At the r2SCAN level, the Ca_Al–H_i center in corundum (aluminum oxide) (charge +1, C1 symmetry, atom: the defect's H, with 1 O and 1 Ca as neighbours) shows an angle at the hydrogen atom between its bonds to O and Ca of 99 °, a H···O distance to the nearest acceptor that the O–H bond points toward of 1.75 Å, a donor–acceptor distance d(O···O) for the closest acceptor faced by O–H of 2.7 Å and an O–H···O bond angle for the closest acceptor that O–H points towards of 161 °.